DFT results

crystal  symmetry  system  experiment  functional  remark  result
MgGe2Br6  P-3m1  Ga substituting for Ge, 1 in 8  -  DFT (LDA)  doubtful: the moment doesn't fit the electron count, so bands are partly filled on this k-mesh  net magnetic moment of the simulation cell (spin only) 0.578 μB; highest spin magnetic moment among all atomic sites 0.157 μB
Ga2AlPAs2  P3m1  -  -  PBEsol+D3  -  computed band gap 1.2 eV
ordered Sn₀.₅Ge₀.₅Se  P2₁/m, No. 11  -  -  rev-vdW-DF2  -  computed band gap 0.6 eV
Cu2Sb-type AlGeMn  -  (100) face, thickness t = 7.8 Å  -  MACE-MPA-0 (machine-learned potential)  -  surface energy per unit area 1.4 J/m²
ordered Ga₀.₆Al₀.₄Sb  Cm, No. 8  neutral Ga vacancy (V_Ga) (site 2 of 3), 30-site supercell  -  PBEsol+D3(BJ)  -  highest spin magnetic moment among all atomic sites 0.069 μB
Al₁₂Ta  -  (001)-oriented film, ~8 Å thick, outermost Al replaced by Ti  -  DFT-PBE  -  vacuum work function 3.7 eV
3R-MoSe₂  R3m, No. 160  two-dimensional (2D) nanosheet, 4 layers thick  -  rVV10  doubtful  ionization potential (IP) 5.1 eV
AlGa₅N₆  P3m1, No. 156  -  -  PBE+D3(BJ)  -  computed largest gap near EF 2.218 eV; computed ε(lowest unoccupied) − ε(highest occupied) 2.218 eV
ordered Mg₀.₂Hg₀.₂Zn₀.₆S  Cm, No. 8  neutral Zn vacancy (V_Zn) (site 1 of 3), 30-site supercell  -  DFT-HSE06  doubtful: the moment doesn't fit the electron count, so bands are partly filled on this k-mesh  computed largest gap near EF 1.777 eV; computed ε(lowest unoccupied) − ε(highest occupied) 0.000 eV; net magnetic moment of the simulation cell (spin only) 1 μB; highest spin magnetic moment among all atomic sites 0.241 μB
CaF₂HfO₂  R3m, No. 160  (112̄0) face, thickness t = 3.7 Å  -  DFT-PBE  -  mean nearest-neighbour (NN) spacing 2.062 Å; separation of the film's two opposite outermost atomic planes 2.653 Å; closest atom–atom distance 1.955 Å
AlGa₄In₂O₁₂Sc  P1, No. 1  -  -  DFT-PBEsol  -  computed band gap 2.4 eV
K  Im3̄m, No. 229  (110) face, thickness t = 7.4 Å  work function = 2.39 eV (single crystal, (110) face)  DFT-PBEsol  doubtful: the k-mesh, or the interpolation on it, may be too coarse  vacuum work function 2.4 eV